r2SCAN predicts that an In atom (bonded to 7 O; to 6 O without the defect; 3.79 Å from the defect) at an O vacancy holding one H (charge -1; as H on metal; the missing O was bonded to 1 In and 2 Ga; nearest metals Ga at 1.6 Å, In at 1.7 Å, Ga at 2.1 Å, Ga at 3.2 Å and Ga at 3.8 Å) in amorphous In-Ga mixed oxide with a molar In-to-Ga ratio of 1:2 (remark: not checked against measurements; a learned potential made the glass; metals trap two of the electrons, and in HSE06 such forms are almost never as stable as charge +1; without the cell's charged background, about 0.2 eV higher per unit of positive charge; with the core hole its sign may differ) has an In 1s binding energy shift without final-state effects, relative to the In average in the defect-free film of 0.42 eV and a change in the atom's initial-state In 1s binding energy on introducing the defect of -0.15 eV. r2SCAN gives an In atom (bonded to 6 O; 2.75 Å from the defect) at interstitial H (charge -1; as a hydroxyl; nearest metals Zn at 2.4 Å, In at 2.5 Å, Zn at 2.6 Å, In at 2.8 Å and In at 3.1 Å) in amorphous In-Zn mixed oxide with a molar In-to-Zn ratio of 2:1 (remark: not checked against measurements; a learned potential made the glass; metals trap two of the electrons, and in HSE06 such forms are almost never as stable as charge +1; includes a lasting rearrangement of the glass; without the cell's charged background, about 0.2 eV higher per unit of positive charge; with the core hole its sign may differ) an In 1s binding energy shift without final-state effects, relative to the In average in the defect-free film of -0.16 eV and a change in the atom's initial-state In 1s binding energy on introducing the defect of -0.20 eV. r2SCAN gives an In atom (bonded to 5 O; 2.98 Å from the defect) at an O vacancy (charge 0; the missing O was bonded to 4 Zn; nearest metals Zn at 1.6 Å, Zn at 1.7 Å, Zn at 1.8 Å, Zn at 2.5 Å and In at 3.0 Å) in amorphous In-Zn mixed oxide with a molar In-to-Zn ratio of 1:5 (remark: not checked against measurements; a learned potential made the glass; it may ionize in a larger cell; with the core hole its sign may differ) an In 1s binding energy shift without final-state effects, relative to the In average in the defect-free film of 0.32 eV and a change in the atom's initial-state In 1s binding energy on introducing the defect of 0.01 eV. r2SCAN gives an In atom (bonded to 5 O; 2.67 Å from the defect) at interstitial H (charge -1; as a hydroxyl; nearest metals Zn at 2.7 Å, In at 2.7 Å, Zn at 2.8 Å, Zn at 3.1 Å and Zn at 3.1 Å) in amorphous In-Zn oxide (In:Zn = 1:2) (remark: not checked against measurements; a learned potential made the glass; it may ionize in a larger cell; metals trap two of the electrons, and in HSE06 such forms are almost never as stable as charge +1; includes a lasting rearrangement of the glass; without the cell's charged background, about 0.2 eV higher per unit of positive charge; with the core hole its sign may differ) an In 1s binding energy shift without final-state effects, relative to the In average in the defect-free film of 0.25 eV and a change in the atom's initial-state In 1s binding energy on introducing the defect of 0.03 eV. r2SCAN predicts that an In atom (bonded to 4 O; 3.43 Å from the defect) at an O vacancy holding one H (charge -1; as H on metal; the missing O was bonded to 4 In; nearest metals In at 2.0 Å, In at 2.2 Å, In at 2.4 Å, In at 2.6 Å and Ga at 3.4 Å) in amorphous In-Ga mixed oxide with a molar In-to-Ga ratio of 2:1 (remark: not checked against measurements; a learned potential made the glass; it may ionize in a larger cell; metals trap two of the electrons, and in HSE06 such forms are almost never as stable as charge +1; includes a lasting rearrangement of the glass; without the cell's charged background, about 0.2 eV higher per unit of positive charge; with the core hole its sign may differ) has an In 1s binding energy shift without final-state effects, relative to the In average in the defect-free film of 0.19 eV and a change in the atom's initial-state In 1s binding energy on introducing the defect of 0.03 eV. r2SCAN predicts that an In atom (with a share of the trapped electrons; neighbours O at 2.15, 2.29, 2.29, 2.36 and 2.38 Å; nearest metal Zn at 2.79 Å; 3.97 Å from the defect) at an O vacancy holding one H (charge -1; as H on metal; the missing O was bonded to 1 In and 2 Zn; nearest metals Zn at 1.8 Å, In at 2.4 Å, Zn at 2.4 Å, In at 3.4 Å and Zn at 3.7 Å) in amorphous In-Zn mixed oxide with a molar In-to-Zn ratio of 1:1 (remark: not checked against measurements; a learned potential made the glass; it may ionize in a larger cell; metals trap two of the electrons, and in HSE06 such forms are almost never as stable as charge +1; without the cell's charged background, about 0.2 eV higher per unit of positive charge; with the core hole its sign may differ) has an In 1s binding energy shift without final-state effects, relative to the In average in the defect-free film of -0.11 eV and a change in the atom's initial-state In 1s binding energy on introducing the defect of -0.35 eV. r2SCAN predicts that an In atom (bonded to 5 O; 2.97 Å from the defect) at an O vacancy (charge 0; the missing O was bonded to 2 In and 1 Zn; nearest metals In at 2.0 Å, Zn at 2.3 Å, In at 2.6 Å, Zn at 2.6 Å and In at 3.0 Å) in amorphous indium gallium zinc oxide with an atomic ratio of In:Ga:Zn = 2:1:3 (remark: not checked against measurements; a learned potential made the glass; it may ionize in a larger cell; with the core hole its sign may differ) has an In 1s binding energy shift without final-state effects, relative to the In average in the defect-free film of 0.21 eV and a change in the atom's initial-state In 1s binding energy on introducing the defect of 0.10 eV. r2SCAN predicts that an In atom (bonded to 5 O; 3.95 Å from the defect) at interstitial H (charge +1; as a hydroxyl; nearest metals Zn at 2.4 Å, In at 2.5 Å, Zn at 2.5 Å, Ga at 2.6 Å and Zn at 2.7 Å) in amorphous indium gallium zinc oxide with an atomic ratio of In:Ga:Zn = 3:2:1 (remark: not checked against measurements; a learned potential made the glass; without the cell's charged background, about 0.2 eV higher per unit of positive charge; with the core hole its sign may differ) has an In 1s binding energy shift without final-state effects, relative to the In average in the defect-free film of 0.47 eV and a change in the atom's initial-state In 1s binding energy on introducing the defect of 0.04 eV. r2SCAN predicts that an In atom (bonded to 6 O; 3.58 Å from the defect) at interstitial H (charge -1; as H on metal; nearest metals In at 1.9 Å, In at 1.9 Å, Ga at 3.2 Å, Ga at 3.3 Å and Ga at 3.3 Å) in amorphous indium gallium zinc oxide with an atomic ratio of In:Ga:Zn = 3:1:1 (remark: not checked against measurements; a learned potential made the glass; usually not the lowest form at this charge; without the cell's charged background, about 0.2 eV higher per unit of positive charge; with the core hole its sign may differ) has an In 1s binding energy shift without final-state effects, relative to the In average in the defect-free film of -0.34 eV and a change in the atom's initial-state In 1s binding energy on introducing the defect of -0.11 eV. r2SCAN gives an In atom (bonded to 5 O; to 6 O without the defect; 2.62 Å from the defect) at an O vacancy (charge 0; the missing O was bonded to 3 In and 1 Zn; nearest metals In at 1.7 Å, Zn at 1.8 Å, In at 2.1 Å, In at 2.6 Å and Zn at 3.5 Å) in amorphous indium gallium zinc oxide with an atomic ratio of In:Ga:Zn = 2:1:2 (remark: not checked against measurements; a learned potential made the glass; with the core hole its sign may differ) an In 1s binding energy shift without final-state effects, relative to the In average in the defect-free film of 0.32 eV and a change in the atom's initial-state In 1s binding energy on introducing the defect of 0.04 eV. r2SCAN predicts that an In atom (bonded to 5 O; to 6 O without the defect; 2.65 Å from the defect) at an O vacancy (charge 0; the missing O was bonded to 4 In; nearest metals In at 1.9 Å, In at 2.3 Å, In at 2.5 Å, In at 2.7 Å and Zn at 3.1 Å) in amorphous In-Zn mixed oxide with a molar In-to-Zn ratio of 5:1 (remark: not checked against measurements; a learned potential made the glass; it may ionize in a larger cell; with the core hole its sign may differ) has an In 1s binding energy shift without final-state effects, relative to the In average in the defect-free film of 0.65 eV and a change in the atom's initial-state In 1s binding energy on introducing the defect of 0.49 eV. r2SCAN predicts that an In atom (with a share of the trapped electrons; neighbours O at 2.10, 2.14, 2.26, 2.29 and 2.61 Å; nearest metal Zn at 2.87 Å; 1.84 Å from the defect) at an O vacancy with one H 2.3 Å away (charge -1; as H on metal; the missing O was bonded to 2 In and 2 Zn; the metals nearest to the vacant site are Zn at 1.6 Å, In at 1.8 Å, Zn at 1.9 Å, In at 2.3 Å and Ga at 3.4 Å) in a-InGaZnO4 (cooling rate 270 K/ps) (remark: not checked against measurements; a learned potential made the glass; it may ionize in a larger cell; metals trap two of the electrons, and in HSE06 such forms are almost never as stable as charge +1; without the cell's charged background, about 0.2 eV higher per unit of positive charge; with the core hole its sign may differ) has an In 1s binding energy shift without final-state effects, relative to the In average in the defect-free film of -0.09 eV and a change in the atom's initial-state In 1s binding energy on introducing the defect of 0.28 eV.